Calculated properties

According to r2SCAN+rVV10, the reaction Si-O + HF → Si-F + H-O of one molecule with one Si-O bond in amorphous La2Si2O7 (at one 1.61 Å bond picked for a low transition state, with the attacked Si bonded to 4 O, and the leaving O to 1 Si and 2 La at angles of 121° and 125° to the bond, at the transition state) (remark: a learned potential made the glass; other bonds change too; the attacked bond doesn't fully break) has a distance of the departing oxygen atom from the attacked silicon atom of 1.64 Å, a Si–F_mol distance at the attacked Si of 2.74 Å, a distance between the F of the molecule and the transferred H of 1.07 Å and an O···H distance (leaving atom to transferred atom) of 1.32 Å.
According to r2SCAN, an H atom (of a hydroxyl; nearest O at 1.004 and 1.60 Å; its O has In at 2.24 Å (which has 6 O), In at 2.28 Å (5 O), In at 2.33 Å (6 O)) at interstitial H (charge +1; as a hydroxyl; nearest metals In at 2.6 Å, In at 2.6 Å, In at 2.6 Å, In at 2.8 Å and In at 3.2 Å) in amorphous In-Ga oxide (In:Ga = 3:1) (remark: such values missed their lab check, which had only other elements; a learned potential made the glass; includes a lasting rearrangement of the glass) has a ²H quadrupole coupling C_Q (eQV_zz/h) of 0.181 MHz and an electric-field-gradient (EFG) asymmetry η of 0.03.
According to HSE06, an Au_i center in 3C-SiC in No. 216 (remark: the guest may have taken a host atom's site) has a nearest-neighbour distance dNN of Au (neighbour: C), charge +2 of 2.05 Å.
According to r2SCAN on HSE06 geometries, the (Se_Si–Cl_i) defect complex in c-Si (charge 0, spin 1/2, about Cs symmetry, nucleus: Cl with 1 Si at 2.06 Å, part of the defect, 3.03 Å from the atom with the most spin) (remark: probably depends on the cell's size; sensitive to the k-mesh) has a ³⁵Cl nuclear quadrupole coupling constant e²qQ/h of -28.3 MHz and an integrated spin magnetization in the atom's Voronoi volume of 0.017 electrons.
According to binary-encounter-Bethe (BEB) theory on G0W0 levels//ωB97X-D3(BJ), gaseous Ge(O)H (name: hydridooxogermanium) (remark: not checked against measurements) has a total electron-impact ionization cross section Q_ion(10 eV) of 0.00767 Å², a total electron-impact ionization cross section Q_ion(12 eV) of 0.250 Å², a total electron-impact ionization cross section Q_ion(15 eV) of 1.05 Å², a total electron-impact ionization cross section Q_ion(20 eV) of 2.34 Å², a total electron-impact ionization cross section Q_ion(30 eV) of 4.06 Å² and a total electron-impact ionization cross section Q_ion(50 eV) of 5.38 Å².
According to LDA, perovskite SrTiO3 with 6 Ca for Sr and 6 Hf for Ti in 8 formula units (one quasi-random cell, stress-free) (remark: not checked against measurements; the perovskite cell's tilts and polarity may come from its cation order) has an excess energy over a mechanical mixture of 0.25 perovskite SrTiO3 and 0.75 perovskite CaHfO3 of 105.7 meV per formula unit.
According to PBEsol ΔSCF on r2SCAN geometries, Mg on Ga's site next to Te on P's site in zinc-blende GaP in F-43m (charge 0, atom: Te with 3 Ga at 2.61 Å and 1 Mg at 2.72 Å, part of the defect) (remark: such values missed their lab check, which had only other elements; one k-point can split like atoms by about 0.3 eV) has a Te 3d core-level shift with respect to Te_P in the +1 charge state of -0.52 eV.
At the r2SCAN+rVV10 level, one CO2 molecule in amorphous GeS2 (at one cell's bottleneck, centred 2.53 Å from the nearest atom of the undisturbed glass, closest contact O to S 2.82 Å, at the transition state) (remark: a learned potential made the glass) shows a highest harmonic normal-mode frequency of the gas species with the glass network fixed of 2390 cm-1, a 2nd highest harmonic vibrational wavenumber of the guest in the rigid glass of 1350 cm-1, a 3rd highest harmonic frequency of the guest (host atoms fixed) of 620 cm-1, a 4th highest harmonic vibrational wavenumber of the guest in the rigid glass of 590 cm-1, a 5th highest harmonic vibrational wavenumber of the guest in the rigid glass of 180 cm-1 and a 6th highest harmonic vibrational wavenumber of the guest in the rigid glass of 160 cm-1.